DFT results

According to r2SCAN+rVV10, against HSE06's band edges, As on Se's site in SiSe2 (P21/c) has a defect's deepest level, from the nearer band edge of 1.60 eV, a defect's donor level, below the conduction-band bottom of 2.67 eV, a defect's acceptor level, above the valence-band top of 1.64 eV, a defect's classical barrier to capture of 1.65 eV and a peak energy of the acceptor's emission of 1.36 eV.
According to r2SCAN, against HSE06's band edges, substitutional antimony on the tellurium site (Sb_Te) in CuAlTe2 (I-42d) has a defect's deepest level, from the nearer band edge of 0.17 eV and a dopant acceptor level above the valence-band top of 0.17 eV.
At the r2SCAN, against HSE06's band edges level, phosphorus at an interstitial site (P_i) in LaNb3O9 (C2/m) shows a defect's deepest level, from the nearer band edge of 1.14 eV.
At the r2SCAN, against HSE06's band edges level, substitutional silicon on the phosphorus site (Si_P) in InP shows a defect's deepest level, from the nearer band edge of 0.19 eV and a dopant acceptor level above the valence-band top of 0.19 eV.
At the r2SCAN+rVV10, against HSE06's band edges level, substitutional arsenic on the selenium site (As_Se) in CdZn2Se3 (Cc) shows a defect's deepest level, from the nearer band edge of 0.74 eV, a defect's acceptor level, above the valence-band top of 0.74 eV, a defect's classical barrier to capture of 0.87 eV and a peak energy of the acceptor's emission of 1.03 eV.
At the r2SCAN+rVV10, against HSE06's band edges level, aluminum at an interstitial site (Al_i) in Zn4Te3Se (P-43m) shows a defect's deepest level, from the nearer band edge of 0.77 eV.
At the r2SCAN, against HSE06's band edges level, carbon at an interstitial site (C_i) in alpha-PbO2-type SnO2 shows a defect's deepest level, from the nearer band edge of 0.99 eV.
At the r2SCAN+rVV10, against HSE06's band edges level, substitutional arsenic on the selenium site (As_Se) in AgInSiSe4 (I-4) shows a defect's deepest level, from the nearer band edge of 1.10 eV, a defect's donor level, below the conduction-band bottom of 2.16 eV and a dopant acceptor level above the valence-band top of 1.10 eV.
According to a hydrogen-like model (on r2SCAN's band mass), hydrogen at an interstitial site (H_i) in skutterudite CoAs3 (remark: a hydrogen-like estimate) has a defect's deepest level, from the nearer band edge of 0.00 eV and a defect's acceptor level, above the valence-band top of 0.00 eV.
At the r2SCAN, against HSE06's band edges level, aluminum at an interstitial site (Al_i) in B20 RuSi shows a defect's deepest level, from the nearer band edge of 0.32 eV.
According to r2SCAN, against HSE06's band edges, substitutional tantalum on the scandium site (Ta_Sc) in ScGaO3 (P6_3cm) has a defect's deepest level, from the nearer band edge of 0.89 eV.
At the r2SCAN, against HSE06's band edges level, substitutional zinc on the gallium site (Zn_Ga) in Ga3AlN4 (Pm) shows a defect's deepest level, from the nearer band edge of 0.75 eV and a defect's acceptor level, above the valence-band top of 0.75 eV.
At the r2SCAN, against HSE06's band edges level, copper at an interstitial site (Cu_i) in NaCl-type BaO shows a defect's deepest level, from the nearer band edge of 1.14 eV.
At the r2SCAN+rVV10, against HSE06's band edges level, hydrogen at an interstitial site (H_i) in In7AlAs8 (F-43m) shows a defect's deepest level, from the nearer band edge of 0.02 eV, a defect's donor level, below the conduction-band bottom of 0.02 eV, a defect's acceptor level, above the valence-band top of 0.68 eV and a formation energy of interstitial H⁺ at the valence-band top of 1.29 eV.
According to r2SCAN, against HSE06's band edges, substitutional nitrogen on the oxygen site (N_O) in YCuW2O8 (P2/c) has a defect's deepest level, from the nearer band edge of 0.30 eV and a dopant acceptor level above the valence-band top of 0.30 eV.
According to a hydrogen-like model (on r2SCAN+rVV10's band mass), hydrogen at an interstitial site (H_i) in Bi3O2Se3 (I4/mmm) (remark: a hydrogen-like estimate) has a defect's deepest level, from the nearer band edge of 0.00 eV and a defect's donor level, below the conduction-band bottom of 0.00 eV.
At the r2SCAN+rVV10, against HSE06's band edges level, hydrogen at an interstitial site (H_i) in Ag2InGaTe2Se2 (C2) shows a defect's deepest level, from the nearer band edge of 0.15 eV, a defect's donor level, below the conduction-band bottom of 0.15 eV, a defect's acceptor level, above the valence-band top of 1.00 eV and a formation energy of interstitial H⁺ at the valence-band top of 0.82 eV.